Simulation summary

Task: estimate the r²SCAN+D3(BJ) result for SnHfS2Te2 [P-3m1] (-2% biaxial strain in the (0001) plane).
Answer: density of states within about 0.2 eV of the Fermi level 0.190 states/eV per atom and mean in-plane stress, positive in tension -2.689 GPa

Q: What does LDA give for Ni2Ge [P63/mmc]?
A: The calculated band gap is 0.00 eV.

Task: estimate the PET-OMat-S (machine-learned potential) result for AlFe3SiGe [P4/nmm].
Answer: volume 11.4 Å³ per atom

Q: What does AM05 give for MoCuO4-III (+1% biaxial strain in the (001) plane)?
A: The calculated band gap is 0.00 eV.